Calculated properties

Within WC, Ta3Nb4N7 (I4mm) (remark: doubtful: it includes the strain energy of another functional's geometry) is found to have an energy per atom referenced to the I4/mmm-ordered phase with 57% unlike pairs of 5.069 meV/atom.